Calculated properties

an SnS-type monolayer of Sn2STe (Sn and S above, Sn and Te below) (uniform polarization reversal at fixed lattice) was studied in HSE06 on r2SCAN+rVV10 geometries (remark: not checked against measurements; not at this method's own saddle), where its switching energy barrier equals 186.68 meV per 4-atom cell. solid C24H54Ge3O3 (SMILES C[C](C)(C)[Ge]1([C](C)(C)C)[O][Ge]([C](C)(C)C)([C](C)(C)C)[O][Ge]([C](C)(C)C)([C](C)(C)C)[O]1) (molecular solid, R$\bar{3}$c, 2 f.u. per primitive cell, assumed isostructural with the silicon analogue) was studied in rev-vdW-DF2 (remark: this method missed its lab check on differences between like compounds; this functional's sublimation energies depend on the pseudopotentials), where its electronic sublimation energy (no vibrational corrections) equals 152.5 kJ mol⁻¹, its ΔH$_{sub}$(298 K) estimated as ΔE$_{static}$ − 2RT equals 147.6 kJ mol⁻¹, its cohesive energy of the crystal relative to unrelaxed molecules equals 156.8 kJ mol⁻¹ and its ΔE$_{relax}$ (isolated molecule, crystal geometry → optimized geometry) equals -4.3 kJ mol⁻¹.